Calculated properties

Within B3LYP-D4/C-PCM, the aqueous cleavage of the Si-O bond of Si(OH)-O at a corner of the cube Si8O12, whose other corners bear H (a cluster model of SiO2) by F⁻ (associative attack at 1 molar etchant, with 3 more water molecules included explicitly) (remark: this method missed its lab check; B3LYP-D4 and ωB97M-V disagree, so the saddle may be misplaced) is found to have a free-energy increase ΔG at 25 °C between the two states identified by ωB97M-V as setting the barrier of 91.3 kJ mol⁻¹.
a complex of added H and an O dangling bond (two Al nearest neighbors) in the vicinity of the a-Al2O3/single-layer WSe2 interface (1.5 Å deep in a-Al2O3, measured from interface 1) was studied in HISS (remark: one site in one model; a lower structure may be missing; not checked against measurements), where its passivation reaction energy (negative if exothermic) exchanging atoms with H2 molecules (Fermi level at mid-gap of monolayer WSe2) equals -0.56 eV.